Calculated properties

compound	symmetry	system	method	remark	E_vac − E_CBM [eV]
Pb4SnS4Te	R3m	(11-20) surface, 6.3 Å film	WC	doubtful: the cells may differ in a second way, such as a distortion that only some of them made, so their differences needn't come from the stated change	3.9
Sn2HfF8	-	sheet	DFT-PBEsol	-	1.8
Ga2SeTe2	Cc	(010) surface, 10.5 Å film	DFT-PBEsol	-	4.3
BaAg2SiSe2Te2	Fmm2	(110) surface, 14.5 Å film	DFT (r2SCAN)	-	3.9